Computed values

Calculations on the (001) surface of CaHfZrPd2 (space group I4mm) (another cut) with DFT-r2SCAN yield an E_surf of 1.31 J m-2.

With DFT-r2SCAN, we obtain for a (111)-oriented MgLaSi surface (space group P4/nmm) an E_surf of 0.86 J m-2.

With r²SCAN+rVV10, we obtain for a (001)-oriented Rh4AcCsAs4 surface (space group P4/mmm) (same facet, different termination) an E_surf of 0.69 J m-2.

Calculations on a (11-20)-oriented Pd2PrH2 surface (space group P6/mmm) with DFT-r2SCAN yield an E_surf of 0.99 J m-2.